{"formula": "interstitial H in amorphous Ga-Zn-O with an Ga/Zn atomic ratio of 5/1", "case": "OH species in charge state +1, O–Ga bond length 1.84 Å, O–Zn bond length 2.08 Å, nonbonded H···O 2.06 Å to the next O", "xc": "r²SCAN", "remark": "a learned potential made the glass; this method's wavenumbers just missed their lab check", "harmonic O-H stretch wavenumber [cm-1]": 3461, "O-H bond length [Å]": 0.981, "Bader charge of H [e]": 0.62}
{"formula": "gas-phase electron-impact dissociative ionization MoOF2 + e⁻ → F⁺ + MoOF + 2e⁻", "xc": "CCSD(T)//ωB97X-D3(BJ)", "remark": "not checked against measurements; some of this molecule's thresholds have a large triples correction", "thermochemical threshold energy at 0 K [eV]": 22.83}
{"formula": "gaseous CoEt(CO)3", "case": "name: tricarbonyl(ethyl)cobalt", "xc": "B2GP-PLYP-D3(BJ)//ωB97X-D3(BJ)", "remark": "not checked against measurements; spin-contaminated", "anion vertical detachment energy (the anion is rearranged) [eV]": 2.26}
{"formula": "aqueous-phase reaction SiH2(OH)-Si(SiH3)2GeH3 + HF2⁻ (Si–Si cleavage, SiGe cluster model)", "case": "3 additional explicit H₂O, etchant at 1 mol L⁻¹, associative reaction path", "xc": "r²SCAN-D4/SMD//B3LYP-D4", "remark": "this method missed its lab check; the change with temperature is unreliable; rough, as its top isn't a saddle", "log10 of the Eyring rate per bond in s⁻¹ (80 °C, 1 mol/L of etchant)": -0.1}
{"formula": "bare W(110)", "case": "isopropoxodimethylaluminium adsorbed on a full inhibitor layer of butanethiol (bound by BuSH → C4H9* + S* + ½ H2; 2.7 per nm²), less one molecule per cell,, 1.48 nm² cell", "xc": "transition-state theory on r²SCAN+rVV10", "remark": "not checked against measurements; with estimated vibrations", "Arrhenius activation energy of molecular desorption (250 °C) [eV]": 2.42, "log10 of the prefactor of molecular desorption in s⁻¹ (250 °C)": 19.9, "log10 of the rate constant of molecular desorption in s⁻¹ (150 °C)": -8.9, "log10 of the rate constant of molecular desorption in s⁻¹ (250 °C)": -3.4, "log10 of the rate constant of molecular desorption in s⁻¹ (350 °C)": 0.3}
{"formula": "one Pd atom on free-standing monolayer GaS with one S vacancy in the upper face", "case": "where it lands from above, in a periodic sheet of 63 atoms", "xc": "r²SCAN+rVV10", "highest filled level relative to the vacuum (on the atom's side) [eV]": -6.21, "lowest empty level relative to the vacuum (on the atom's side) [eV]": -3.60}
{"formula": "amorphous Ga-Zn oxide (Ga:Zn = 2:1)", "case": "O atom (bonded to 2 Ga and 1 Zn; 2.89 Å from the defect) at interstitial H (charge -1; as H on metal; nearest metals Ga at 1.6 Å, Ga at 2.1 Å, Ga at 2.9 Å, Zn at 3.1 Å and Zn at 3.2 Å)", "xc": "LAK on r²SCAN geometries", "remark": "such values missed their lab check; a learned potential made the glass; usually not the lowest form at this charge; includes a lasting rearrangement of the glass; the sign means little, as η is near 1", "quadrupole coupling C_Q of ¹⁷O [MHz]": -4.01}
{"formula": "4H-SiC", "case": "P_Si-C_i pair, 4H polytype, charge +1, spin 1, on the hexagonal site of Si, about Cs symmetry, nucleus: P with 4 C at 1.70 to 1.82 Å, part of the defect, 2.61 Å from the atom with the most spin", "xc": "r²SCAN on HSE06 geometries", "net spin on the atom (in its Voronoi cell) [electrons]": 0.086}
{"formula": "an isolated pair of neutral Si and In atoms", "case": "lowest electronic state found, the interaction energy over the bare nuclei's repulsion", "xc": "scalar-relativistic r²SCAN", "remark": "not checked against measurements", "screening function (0.25 Å apart)": 0.188, "screening function (0.3 Å apart)": 0.150, "screening function (0.35 Å apart)": 0.122, "screening function (0.4 Å apart)": 0.0980, "screening function (0.45 Å apart)": 0.0792, "screening function (0.5 Å apart)": 0.0649}
{"formula": "SiO2 on the polar faces of Al0.25Ga0.75N", "case": "Ga atom (bonded to 1 H at 1.53 Å and 3 N at 1.97 to 1.99 Å; 0.7 Å into the Al0.25Ga0.75N from the interface at the metal face (0001) of Al0.25Ga0.75N) in a stack", "xc": "HSE06 ΔSCF", "remark": "atoms' shifts narrowly missed their lab check; one small model of the interface", "core-level Ga 2p binding-energy shift (relative to the mean line inside the Al0.25Ga0.75N) [eV]": -0.43}
{"formula": "S substituting for W in free-standing monolayer 2H-WS2", "xc": "dielectric-dependent range-separated hybrid r²SCAN", "remark": "such values missed their lab check", "transition level above valence band (+1/0) [eV]": 0.53, "transition level below conduction band (+1/0) [eV]": 2.40, "transition level relative to the vacuum level (+1/0) [eV]": -5.90, "transition level above valence band (0/-1) [eV]": 1.92, "transition level below conduction band (0/-1) [eV]": 1.01, "transition level relative to the vacuum level (0/-1) [eV]": -4.51}
{"formula": "α-Al2O3", "sg": "R-3c", "case": "Sc on Al's site", "xc": "DD-RSH-CAM", "remark": "less sure for a partly filled d or f shell; a charge may not be stable; the host's gap may be too wide", "transition level above valence band (-2/-4) [eV]": 9.88, "transition level below conduction band (-2/-4) [eV]": 0.10}